{"formula": "Mo₃Si (trimolybdenum silicide)", "sg": "Pm3̄n, No. 223", "case": "La dopant on a Si site, rich limits from the elemental reference phases or the onset of spontaneous vacancy formation, neglecting secondary compound phases", "xc": "PBEsol on r²SCAN geometries", "remark": "not checked against measurements", "solution energy of La under Mo-rich conditions, relative to bulk La [eV]": 4.85, "solution energy of La under Si-rich conditions, relative to bulk La [eV]": 6.33}
{"formula": "RuO₂ (ruthenia)", "sg": "P4₂/mnm, No. 136", "case": "interstitial N, lowest-energy site, kick-out configuration with N on the O site, N coordinated by 1 O, host O displaced from lattice sites, N from NH₃ releasing H₂", "xc": "RPBE on rescaled r²SCAN geometries", "remark": "not checked against measurements; run without spin, though r2SCAN would give the crystal moments", "E_sol (no ZPE) [eV]": 4.97, "zero-point-corrected dissolution energy (zero-point term from r²SCAN) [eV]": 4.57}
{"formula": "WSi₂ (tungsten silicide)", "sg": "I4/mmm, No. 139", "case": "Fe dopant on a Si site", "xc": "RPBE on r²SCAN geometries", "remark": "not checked against measurements; may not be converged with the cell's size", "dissolution energy of Fe with elemental bulk Fe and Si as reference states [eV]": 1.55}
{"formula": "AlTiN₂", "sg": "I4₁/amd, No. 141", "case": "interstitial Br, energetically most favorable site, gaseous Br₂ as the Br reservoir", "xc": "PBEsol on rescaled r²SCAN geometries", "remark": "not checked against measurements; the small cell strains the interstitial, raising its energy", "E_sol (no ZPE) [eV]": 9.33, "zero-point-corrected dissolution energy (zero-point term from r²SCAN) [eV]": 9.36}
{"formula": "NbSi₂ (niobium disilicide)", "sg": "P6₂22, No. 180", "case": "Cd dopant on a Si site", "xc": "optB86b-vdW on r²SCAN geometries", "remark": "not checked against measurements", "dissolution energy of Cd with elemental bulk Cd and Si as reference states [eV]": 2.06}
{"formula": "an extra In atom in amorphous Pd80Si20", "case": "relaxed from the largest voids, mean over sites", "xc": "DFT-r2SCAN", "remark": "not checked against measurements; a learned potential made the glass", "incorporation energy with respect to bulk In [eV]": -0.63, "E_sol at the TS of the minimum-barrier hop (vs. bulk In) [eV]": 0.31}
{"formula": "MoC (molybdenum monocarbide)", "sg": "P6̄m2, No. 187", "case": "Os dopant on a C site", "xc": "DFT-r2SCAN", "remark": "not checked against measurements", "dissolution energy of Os with bulk Os and diamond as reference states [eV]": 7.42}
{"formula": "TiAl₃ (titanium trialuminide)", "sg": "I4/mmm, No. 139", "case": "interstitial He, He dissolved from He gas into its most stable position, adjacent to 1 Ti and 4 Al", "xc": "PBEsol on rescaled r²SCAN geometries", "remark": "not checked against measurements", "E_sol (no ZPE) [eV]": 3.19, "zero-point-corrected dissolution energy (zero-point term from r²SCAN) [eV]": 3.30}
{"formula": "W", "sg": "Pm-3n", "case": "Mn on W's site, the lowest of the inequivalent sites", "xc": "RPBE on r²SCAN geometries", "remark": "not checked against measurements", "heat of solution of Mn from bulk manganese [eV]": 0.24}
{"formula": "TaN (tantalum(III) nitride)", "sg": "P6̄m2, No. 187", "case": "interstitial Cd", "xc": "RPBE on r²SCAN geometries", "remark": "not checked against measurements; a structure wasn't relaxed in its final electronic state; a lower, disordered structure isn't counted; it pushes an atom of Ta off its site", "heat of solution of Cd from bulk cadmium [eV]": 14.77}
{"formula": "ZrN", "sg": "Fm-3m", "case": "Sb on N's site", "xc": "RPBE on r²SCAN geometries", "remark": "not checked against measurements", "heat of solution of antimony (references: bulk Sb, N₂) [eV]": 8.60}
{"formula": "Ta₄N₃", "sg": "I4/mmm, No. 139", "case": "Sn dopant on a Ta site, vacancy-ordered rock-salt structure, lowest-energy inequivalent site", "xc": "DFT-r2SCAN", "remark": "not checked against measurements; the ideal crystal is unstable in this method", "dissolution energy of Sn with elemental bulk Sn and Ta as reference states [eV]": 4.42}
{"formula": "TiB₂ (titanium diboride)", "sg": "P6/mmm, No. 191", "case": "La dopant on a Ti site", "xc": "optB86b-vdW on r²SCAN geometries", "remark": "not checked against measurements; may not be converged with the cell's size", "dissolution energy of La with elemental bulk La and Ti as reference states [eV]": 7.11}
{"formula": "Pd₂Si (dipalladium silicide)", "sg": "P6̄2m, No. 189", "case": "Mn dopant on a Pd site, most stable of the symmetry-inequivalent sites", "xc": "DFT-r2SCAN", "remark": "not checked against measurements", "dissolution energy of Mn with elemental bulk Mn and Pd as reference states [eV]": 0.43}
{"formula": "AlIr", "sg": "Pm3̄m, No. 221", "case": "Cu dopant on an Al site", "xc": "RPBE on r²SCAN geometries", "remark": "not checked against measurements; may not be converged with the cell's size", "dissolution energy of Cu with elemental bulk Cu and Al as reference states [eV]": 1.14}
{"formula": "extra Sc atom in amorphous fluorosilicate glass (SiOF) with 7% F", "case": "+1 charge state, Fermi level at the middle of the gap, averaged over supercells using the most stable site in each", "xc": "DD-PBE0 on r²SCAN geometries", "remark": "not checked against measurements; the glass is a bond-switching model", "dissolution energy with respect to a free Sc atom [eV]": -4.66}